formula, space group, system, method, remark, result
LiVTe2, "P63/mmc, #194", "(0001) plane strained biaxially by +2%, remaining dimensions unchanged", DFT-HSE06, -, mean nearest-neighbour distance 2.767 Å; shortest Te–X distance (X in the first shell) 2.711 Å; first-shell Te bond distance (max.) 2.935 Å
Cd2MgHg2ZnS6, "Cm, #8", "(001) biaxial strain, ε = -2%", DFT-PBEsol, doubtful, direction-averaged optical dielectric constant 6.876; mean long-wavelength refractive index 2.622
Ge4C, "R3m, #160", "(0001) biaxial strain, ε = +1%", DFT-PBEsol, -, "near-Fermi-level density of states (DOS, window half-width ≈ 0.2 eV) 0.133 states/eV per atom; ΔE vs. the undeformed cell 2.028 meV per atom; average in-plane stress (tensile positive) 1.742 GPa"
Nb2IrPt5, I4/mmm, -3% uniaxial strain along [100], DFT-HSE06, -, average volume per atom 15.2 Å^3/atom
V5Mo, C2/m, -, DFT (LDA), -, "near-Fermi-level density of states (DOS, window half-width ≈ 0.2 eV) 1.474 states/eV per atom"
Sn6STe5, "P-3m1, #164", pressure: 2 GPa, PET-OMat-S (machine-learned potential), -, average volume per atom 30.0 Å^3/atom
SrCaO2, "I41/amd, #141", -, rigid-ion Morse (force field), without LO-TO splitting, maximum zone-center phonon frequency (no LO-TO splitting) 478 cm-1
MgZnO2, Cmmm, -0.75% biaxial strain in the (001) plane, PET-OMAD-S (machine-learned potential), -, average volume per atom 12.3 Å^3/atom
CdHgS2, "P-4m2, #115", pressure: 4 GPa, Stillinger-Weber (force field), -, frequency of the lowest Γ-point optical mode (negative values denote imaginary frequencies) 60.65 cm-1
Hf3NbCN3, "I4mm, #107", -, TPSS, -, "near-Fermi-level density of states (DOS, window half-width ≈ 0.2 eV) 0.270 states/eV per atom"
RbCuTe, "P-6m2, #187", same cell size and shape as KCuTe, evGW0@r2SCAN, -, theoretical energy band gap 1.63 eV
Sc3TiCu4, "P4/mmm, #123", -, DFT-PBEsol, -, ΔEf -0.21 eV per atom